First-principles data

With DFT (r2SCAN), we obtain for the F-43m InAs host with thallium incorporated at 1.56% of the indium lattice positions (2.8×10²⁰ cm⁻³) (periodic doping with neutral atoms, cell held at the pristine r2SCAN+rVV10 size and shape) (remark: not checked against measurements) a mean lattice strain Δa/a on cell relaxation of 0.038 %, a Δa/a per unit doping concentration of 1.36 Å^3 and a calculated band gap change due to dopant-induced lattice strain alone of -0.006 eV. With DFT (r2SCAN), we obtain for CdTe (F-43m) with Na on 6.25% of the Cd sites (9.0×10²⁰ cm⁻³) (periodic array of neutral dopants, at the undoped r2SCAN+rVV10 lattice) (remark: not checked against measurements) a mean lattice strain Δa/a on cell relaxation of 0.184 %, a Δa/a per unit doping concentration of 2.04 Å^3 and a calculated band gap change due to dopant-induced lattice strain alone of -0.018 eV. With DFT (r2SCAN), we obtain for 3C-SiC (F-43m) with Pb on 3.12% of the Si sites (1.5×10²¹ cm⁻³) (periodic array of neutral dopants, at the undoped r2SCAN lattice) (remark: not checked against measurements) a mean lattice strain Δa/a on cell relaxation of 0.637 %, a Δa/a per unit doping concentration of 4.21 Å^3 and a calculated band gap change due to dopant-induced lattice strain alone of 0.012 eV. Calculations on InSb:As (F-43m, N_As = 4.5×10²⁰ cm⁻³, 3.12% of Sb sites) (periodic neutral dopants, pristine r2SCAN+rVV10 cell) with DFT (r2SCAN) (remark: not checked against measurements) yield a mean lattice strain Δa/a on cell relaxation of -0.207 %, a Δa/a per unit doping concentration of -4.60 Å^3 and a calculated band gap change due to dopant-induced lattice strain alone of 0.038 eV.